1. Ni2GaAlS5 in C2/m: r2SCAN+rVV10 D_calc 4.19 g cm⁻³, energy above the convex hull of competing phases 22 meV atom⁻¹, cohesive energy E_c 4.34 eV atom⁻¹
2. LiAsN2 in I-42d: r2SCAN, harmonic min ω_opt(Γ) (r2SCAN, < 0 if imaginary) 297 cm^-1, max. phonon frequency at q = 0 (r2SCAN, without NAC) 850 cm^-1, r2SCAN minimum phonon frequency ω_min over cell-doubling modes (< 0 if imaginary) 102 cm^-1, wavenumber of the largest imaginary mode at the r²SCAN level (written as negative, 0 if absent) 0 cm^-1, maximum phonon frequency (r2SCAN) 909 cm^-1, centre of gravity of the r²SCAN vibrational density of states 464 cm^-1
3. TaVWCrAgAl in Amm2: DFT (r2SCAN) volume 15.6 Å3/atom
4. MgB2O4 in C2/c: hybrid DFT (HSE06) calculated band gap E_g 8.75 eV
5. Zr2Y2O7 in P-1: DFT (r2SCAN) volume 13.0 Å3/atom
6. Co2ZrSe3 in P21/m: r2SCAN+rVV10 D_calc 5.84 g cm⁻³, energy above the convex hull of competing phases 61 meV atom⁻¹, cohesive energy E_c 4.84 eV atom⁻¹, total DOS at the Fermi energy 0.34 per eV per atom
7. MgFe2Ni3Sb3 in P63mc: DFT (r2SCAN) D_calc 7.08 g cm⁻³, energy above the convex hull of competing phases 210 meV atom⁻¹, cohesive energy E_c 3.68 eV atom⁻¹, total DOS at the Fermi energy 0.42 per eV per atom
8. Mo2ZrO7 in P2_1/c: r2SCAN+rVV10 volume 11.9 Å3/atom
9. Ru3MnGe6 in P-4c2, spin-restricted: DFT (r2SCAN) D_calc 8.82 g cm⁻³, cohesive energy E_c 4.70 eV atom⁻¹, total DOS at the Fermi energy 0.779 per eV per atom
10. Au2Si3Bi in P2_1/m: DFT (r2SCAN) volume 21.9 Å3/atom
11. Fe2Ga in P63/mmc: DFT (r2SCAN) (remark: the magnetic order is undecided) magnetization M 1.73 Bohr magnetons per atom
12. Tb2MgS4 in Fd-3m: HSEsol volume 24.3 Å3/atom
13. PdSiS3 in Pbam, no spin: rev-vdW-DF2 volume 21.1 Å3/atom
14. Pd4Co3 in I4/mmm: DFT (r2SCAN) shear modulus 54 GPa, E 149 GPa
15. HfInYTe5 in P-1: r2SCAN+rVV10 D_calc 6.25 g cm⁻³, energy above the convex hull of competing phases 98 meV atom⁻¹, cohesive energy E_c 4.20 eV atom⁻¹
16. VTi2LiS4 in P-3m1: DFT (r2SCAN) magnetization M 0.00 Bohr magnetons per atom
17. Nb2Ba5RbTe10 in I422, double counting: fixed, bands: pbesol, kelvin: 600: PBEsol+DMFT at 600 K with a fixed double counting, paramagnetic E_g (DMFT, paramagnetic) 0.0 eV, DMFT mass enhancement 1.27, γ per formula unit (DMFT) 40.8 mJ/(mol K²), largest long-lived local moment along one axis in paramagnetic DMFT 0.44 μB, largest equal-time local moment along one axis in DMFT 1.77 μB
18. SnTi6Pb5O18 in P4mm: r2SCAN+rVV10 shear modulus 47 GPa
19. AlNbMn2(110) surface in Fm-3m: DFT (r2SCAN) E_surf 1.81 J m-2
20. Cu2FeAlO5 in P1: r2SCAN+U maximum local magnetic moment 3.86 μB, saturation magnetization 0.00 T, ferromagnetic stabilization energy relative to the lowest competing magnetic order -112 meV per magnetic atom
21. SnSbTe in P-3m1: r2SCAN+rVV10 E_f -0.18 eV atom⁻¹
22. Mo2C in Pnnm: DFT (r2SCAN) magnetization M 0.00 Bohr magnetons per atom
23. Fe2SBr2 in Fmm2: DFT (r2SCAN) magnetization M 0.00 Bohr magnetons per atom
24. ScLiP8 in P-1: DFT (r2SCAN) E_f -0.45 eV atom⁻¹